First-principles data

1. MnCu3 (I4/mmm, tetragonal): DFT-r2SCAN permittivity at 633 nm (ε1) -3.9, permittivity at 633 nm (ε2) 11
2. CaMgZn (P4/nmm, tetragonal): DFT-r2SCAN permittivity at 633 nm (ε1) -16, permittivity at 633 nm (ε2) 10
3. Zr3Ni (P4/mmm, tetragonal): DFT-r2SCAN permittivity at 633 nm (ε1) -11, permittivity at 633 nm (ε2) 24
4. CaMgGa6 (Pmm2, orthorhombic): DFT-r2SCAN permittivity at 633 nm (ε1) -9.8, permittivity at 633 nm (ε2) 30
5. In5Sb (Cmmm, orthorhombic): DFT-r2SCAN permittivity at 633 nm (ε1) -37, permittivity at 633 nm (ε2) 24
6. Ti6Pb2O (P-3m1, trigonal): DFT-r2SCAN permittivity at 633 nm (ε1) 1.3, permittivity at 633 nm (ε2) 18
7. TiTa2V2B6 (Cmmm): DFT-r2SCAN permittivity at 633 nm (ε1) 0.91, permittivity at 633 nm (ε2) 20
8. TaWNi6 (Pmm2, orthorhombic): DFT-r2SCAN permittivity at 633 nm (ε1) 11, permittivity at 633 nm (ε2) 35
9. Li2Tl (Cmcm, orthorhombic): DFT-r2SCAN permittivity at 633 nm (ε1) -6.8, permittivity at 633 nm (ε2) 12
10. Y2Ag6Al (P-3m1): DFT-r2SCAN permittivity at 633 nm (ε1) -16, permittivity at 633 nm (ε2) 11
11. nickel polonide (P6_3/mmc, hexagonal): DFT-r2SCAN permittivity at 633 nm (ε1) -11, permittivity at 633 nm (ε2) 17
12. Y2MnSi (Amm2, orthorhombic): DFT-r2SCAN permittivity at 633 nm (ε1) 4.1, permittivity at 633 nm (ε2) 18
13. SrSnAs (P4/nmm): r²SCAN+rVV10 permittivity at 633 nm (ε1) 5.2, permittivity at 633 nm (ε2) 10
14. Ta5Se2 (I4/mmm, tetragonal): r²SCAN+rVV10 permittivity at 633 nm (ε1) 1.0, permittivity at 633 nm (ε2) 19
15. Y3Pd2Ga3Ge (P-62m, hexagonal): DFT-r2SCAN permittivity at 633 nm (ε1) -4.6, permittivity at 633 nm (ε2) 25
16. Sr2Au2Ge3 (Cmcm): DFT-r2SCAN permittivity at 633 nm (ε1) 7.1, permittivity at 633 nm (ε2) 18
17. SmCuSn (P6_3/mmc, hexagonal): DFT-r2SCAN permittivity at 633 nm (ε1) -3.5, permittivity at 633 nm (ε2) 12
18. Zr6GaP2 (P-62m, hexagonal): DFT-r2SCAN permittivity at 633 nm (ε1) -6.8, permittivity at 633 nm (ε2) 28
19. Zr3Zn2Al4 (C2/m, monoclinic): DFT-r2SCAN permittivity at 633 nm (ε1) 4.8, permittivity at 633 nm (ε2) 18
20. SrY4S6 (Cmcm, orthorhombic): DFT-r2SCAN permittivity at 633 nm (ε1) -0.45, permittivity at 633 nm (ε2) 4.7
21. ScHfPt2 (Cmcm, orthorhombic): DFT-r2SCAN permittivity at 633 nm (ε1) -6.6, permittivity at 633 nm (ε2) 16
22. Sc4MgIr2Cu (R-3m, rhombohedral): DFT-r2SCAN permittivity at 633 nm (ε1) 2.3, permittivity at 633 nm (ε2) 12
23. HfZrSn4 (Amm2, orthorhombic): DFT-r2SCAN permittivity at 633 nm (ε1) 5.9, permittivity at 633 nm (ε2) 27
24. Ba2Mg3AgGe4 (P-4m2, tetragonal): DFT-r2SCAN permittivity at 633 nm (ε1) 6.7, permittivity at 633 nm (ε2) 6.7